Relaxed structures from a DFT study of interstitial F in amorphous In-Ga-Zn oxide (In:Ga:Zn = 1:2:1)

They can include metastable forms and reference structures, such as a clean host or a free molecule. Learned potentials proposed many of the starting structures, and made any amorphous part.

A periodic cell (FGa36In18O99Zn18, charge -1), relaxed in r2SCAN:
172
Lattice="13.0268 0 0 0 13.0268 0 0 0 13.0268" pbc="T T T"
Ga 3.371 8.047 0.115
O 8.471 12.957 0.117
Ga 1.239 2.669 0.203
O 12.802 3.863 0.177
O 3.396 12.587 0.257
Ga 10.428 8.043 0.376
O 8.091 5.42 0.485
O 7.005 2.55 0.564
O 4.602 9.366 0.586
Ga 8.62 1.606 0.702
Zn 2.889 10.786 0.697
O 12.356 8.446 0.831
Ga 11.855 10.316 0.776
O 10.081 9.841 0.906
Ga 11.269 3.139 0.957
Zn 8.742 11.275 1.045
Ga 1.405 5.86 1.135
O 0.047 11.657 1.119
O 2.26 4.238 1.211
Ga 13.008 0.466 1.351
O 4.268 2.397 1.427
O 7.245 9.929 1.521
O 1.545 1.472 1.564
O 2.944 6.931 1.573
O 11.592 1.598 1.896
Ga 9.088 5.562 1.99
O 9.658 7.327 1.99
O 10.562 4.461 2.111
In 3.388 0.427 2.198
Ga 3.695 3.983 2.312
Zn 5.617 9.045 2.298
O 5.454 4.569 2.369
O 8.494 1.732 2.548
O 0.293 6.15 2.526
O 6.846 7.507 2.471
Ga 8.353 8.631 2.482
In 6.331 2.292 2.557
O 2.8 11.351 2.618
O 5.529 0.292 2.764
Zn 12.643 8.095 2.787
O 9.636 11.929 2.751
O 11.913 10.009 2.919
In 0.718 11.022 3.125
Ga 6.396 5.906 3.203
Ga 2.694 7.751 3.214
O 1.326 8.935 3.332
O 0.216 0.05 3.535
O 4.204 8.713 3.474
Ga 9.172 0.418 3.645
O 8.114 5.196 3.587
In 11.773 5.24 3.607
Zn 12.01 1.577 3.786
Ga 10.376 10.557 3.763
O 9.031 9.354 3.99
O 3.151 3.911 4.125
O 3.166 0.857 4.242
O 12.472 3.405 4.281
Ga 5.978 12.556 4.359
In 3.409 10.292 4.52
O 6.039 2.689 4.59
O 12.039 7.113 4.561
O 7.715 0.134 4.739
O 5.542 6.307 4.743
O 5.452 10.853 4.742
O 10.58 0.752 4.789
Zn 1.326 3.76 4.842
O 2.409 6.765 4.76
Zn 4.204 2.246 5.05
Zn 3.836 5.443 5.111
O 1.592 11.126 5.139
In 1.466 0.242 5.279
Ga 8.581 4.632 5.345
O 10.405 5.08 5.48
Ga 0.697 6.985 5.471
O 11.111 10.986 5.471
O 8.571 2.85 5.667
Ga 7.122 1.64 5.761
O 5.55 0.415 5.973
O 1.123 2.211 5.98
Zn 11.763 3.607 6.128
O 0.562 5.208 6.066
Zn 10.819 6.978 6.095
O 3.688 9.156 6.372
Ga 11.185 12.982 6.355
Ga 6.115 6.485 6.475
O 0.39 8.426 6.519
In 6.016 9.936 6.555
In 0.159 10.463 6.603
O 7.579 5.409 6.746
O 12.967 12.594 6.805
O 9.531 8.183 6.869
O 4.423 5.758 7.004
In 9.855 10.212 6.978
O 7.822 10.898 6.967
O 11.224 1.796 7.117
O 4.04 2.417 7.055
Zn 3.258 7.358 7.197
O 2.69 0.213 7.292
Zn 9.345 2.318 7.384
O 6.293 8.056 7.374
Ga 4.51 0.569 7.45
Ga 2.169 2.166 7.473
O 7.731 1.175 7.565
O 10.047 12.269 7.658
Ga 8.211 12.456 7.925
O 12.271 3.986 8.032
Ga 0.816 5.06 8.017
O 1.618 6.73 8.101
Ga 3.347 9.874 8.099
O 4.923 10.822 8.122
O 2.231 3.862 8.201
Zn 4.289 4.193 8.228
O 11.439 6.785 8.162
O 11.8 9.878 8.174
O 1.687 10.571 8.224
Zn 13.005 8.102 8.468
Ga 12.287 2.19 8.602
Ga 9.886 7.764 8.63
O 9.279 3.694 8.701
Zn 10.763 5.049 8.849
In 1.35 12.542 8.807
O 0.982 1.634 8.888
O 6 3.538 8.933
O 5.261 0.311 9.05
In 7.532 4.951 8.955
O 3.687 8.275 9.031
Zn 5.658 8.056 9.322
O 8.987 6.444 9.489
O 9.682 9.346 9.607
Zn 5.937 11.434 9.626
O 7.805 11.988 9.641
In 6.449 1.757 9.83
O 3.567 5.073 9.983
O 6.197 6.295 9.961
O 11.389 1.841 10.141
O 0.761 5.098 10.084
In 11.451 10.678 10.098
O 12.86 12.241 10.102
Zn 2.135 3.708 10.248
In 2.273 6.876 10.168
O 0.575 8.098 10.367
F 2.813 12.723 10.412
O 6.588 9.186 10.586
In 9.644 2.873 10.736
O 8.219 1.354 10.784
O 10.791 4.656 10.763
Ga 8.412 9.262 10.935
O 7.955 4.274 11.116
Ga 4.896 5.679 11.054
Ga 11.99 0.419 11.184
O 10.485 12.305 11.162
Ga 8.631 12.538 11.286
O 5.289 11.562 11.424
O 5.017 1.541 11.527
In 9.21 5.988 11.601
In 12.5 5.389 11.698
O 3.853 7.093 11.689
Ga 4.162 12.938 11.683
O 2.521 2.816 11.901
O 12.131 9.92 11.903
O 8.196 10.768 11.991
O 8.922 7.989 12.153
Ga 0.396 8.547 12.191
O 5.249 4.395 12.35
O 1.024 6.603 12.524
In 6.234 10.115 12.533
O 12.923 1.136 12.574
Ga 4.262 2.805 12.603
Ga 7.059 4.139 12.738
O 10.98 6.444 12.652
O 9.875 2.675 12.886
O 2.013 9.269 12.861

A periodic cell (FGa36In18O99Zn18, charge -1), relaxed in HSE06:
172
Lattice="13.0268 0 0 0 13.0268 0 0 0 13.0268" pbc="T T T"
Ga 3.375 8.062 0.102
O 8.491 12.952 0.085
O 12.815 3.862 0.196
O 3.398 12.586 0.287
Ga 1.352 2.851 0.359
Ga 10.44 8.043 0.372
O 8.122 5.411 0.495
O 6.992 2.549 0.562
O 4.605 9.37 0.581
Ga 8.611 1.596 0.676
Zn 2.881 10.784 0.73
O 12.364 8.451 0.822
Ga 11.872 10.315 0.773
Ga 11.269 3.127 0.947
O 10.1 9.847 0.876
Zn 8.741 11.264 1.025
Ga 12.964 0.483 1.123
O 0.032 11.678 1.14
Ga 1.401 5.931 1.164
O 2.247 4.296 1.331
O 4.248 2.418 1.45
O 1.499 1.441 1.499
O 7.248 9.915 1.501
O 2.939 6.977 1.576
O 11.619 1.583 1.86
Ga 9.111 5.562 1.998
O 9.662 7.33 1.976
O 10.585 4.465 2.11
In 3.353 0.422 2.219
Zn 5.617 9.032 2.286
Ga 3.737 4.003 2.364
O 5.47 4.6 2.363
O 8.482 1.701 2.52
In 6.336 2.239 2.547
O 0.265 6.183 2.527
O 6.85 7.509 2.476
Ga 8.353 8.627 2.467
O 2.782 11.364 2.64
O 9.614 11.915 2.743
O 5.501 0.276 2.763
Zn 12.644 8.123 2.803
O 11.921 10.028 2.905
Ga 6.417 5.911 3.215
Ga 2.685 7.796 3.215
In 0.702 11.075 3.156
O 1.323 8.976 3.323
O 4.199 8.743 3.474
Ga 9.17 0.405 3.633
O 8.134 5.214 3.595
In 11.79 5.231 3.614
O 0.247 0.039 3.667
Zn 12.053 1.543 3.742
Ga 10.376 10.553 3.742
O 9.043 9.343 3.968
O 3.151 0.884 4.241
O 3.176 3.926 4.156
O 12.494 3.4 4.265
Ga 5.959 12.56 4.363
In 3.405 10.294 4.542
O 6.046 2.67 4.555
O 12.052 7.092 4.583
O 7.699 0.137 4.712
O 2.398 6.775 4.729
O 10.585 0.746 4.753
O 5.564 6.312 4.752
O 5.43 10.871 4.781
Zn 1.34 3.744 4.86
Zn 4.211 2.257 5.055
Zn 3.838 5.49 5.114
O 1.613 11.114 5.173
In 1.492 0.234 5.332
Ga 8.589 4.638 5.352
O 11.109 10.973 5.449
O 10.413 5.068 5.476
Ga 0.707 6.976 5.485
Ga 7.132 1.637 5.742
O 8.559 2.862 5.67
O 5.542 0.438 5.967
O 1.135 2.209 6.006
Zn 11.768 3.581 6.11
O 0.603 5.202 6.083
Zn 10.82 6.96 6.107
Ga 11.193 12.966 6.314
O 3.69 9.15 6.386
Ga 6.126 6.488 6.482
O 0.422 8.421 6.529
In 6.017 9.94 6.567
In 0.175 10.452 6.626
O 7.585 5.412 6.753
O 12.96 12.568 6.816
O 9.535 8.181 6.874
In 9.859 10.204 6.938
O 4.433 5.764 7.008
O 7.828 10.882 6.953
O 11.22 1.795 7.072
O 4.03 2.431 7.059
Zn 3.272 7.359 7.235
O 2.696 0.224 7.318
Ga 4.512 0.601 7.445
Zn 9.339 2.31 7.385
O 6.288 8.063 7.37
O 7.738 1.153 7.531
Ga 2.164 2.164 7.501
O 10.041 12.254 7.606
Ga 8.219 12.442 7.902
O 12.278 3.978 8.025
Ga 0.83 5.038 8.031
O 1.625 6.709 8.12
Ga 3.352 9.874 8.103
O 4.927 10.813 8.127
Zn 4.294 4.2 8.239
O 11.43 6.776 8.167
O 11.784 9.845 8.158
O 1.701 10.582 8.233
O 2.235 3.838 8.259
Zn 13.004 8.072 8.467
Ga 12.269 2.175 8.565
Ga 9.881 7.757 8.63
O 9.272 3.69 8.705
In 1.34 12.537 8.814
O 0.95 1.61 8.88
Zn 10.773 5.033 8.864
O 5.246 0.345 9.048
O 6.009 3.535 8.954
In 7.541 4.944 8.964
O 3.686 8.281 9.046
Zn 5.665 8.053 9.324
O 9.001 6.427 9.495
O 9.681 9.312 9.634
Zn 5.903 11.486 9.623
O 7.773 12.004 9.615
In 6.433 1.763 9.853
O 6.194 6.28 9.945
O 11.293 1.789 10.04
O 3.573 5.088 9.993
O 12.817 12.197 10.036
O 0.759 5.103 10.104
In 11.445 10.62 10.083
In 2.279 6.878 10.171
Zn 2.143 3.736 10.3
O 0.59 8.091 10.372
F 2.788 12.743 10.442
O 6.588 9.139 10.629
In 9.633 2.871 10.733
O 8.198 1.359 10.787
O 10.806 4.631 10.779
Ga 8.408 9.241 10.956
Ga 11.901 0.37 11.073
O 7.971 4.284 11.129
Ga 4.906 5.684 11.057
O 10.432 12.24 11.07
Ga 8.607 12.522 11.256
O 5.267 11.562 11.427
O 5 1.531 11.542
In 9.231 5.982 11.6
In 12.508 5.378 11.712
O 3.85 7.085 11.695
Ga 4.142 12.933 11.709
O 12.157 9.932 11.898
O 2.553 2.907 11.984
O 8.164 10.763 11.978
O 8.933 7.971 12.161
Ga 0.405 8.556 12.185
O 5.278 4.402 12.349
O 12.778 1.111 12.442
O 1.024 6.599 12.533
In 6.22 10.113 12.519
Ga 4.309 2.812 12.626
O 10.999 6.46 12.62
Ga 7.082 4.147 12.751
O 9.859 2.688 12.888
O 2.019 9.277 12.853
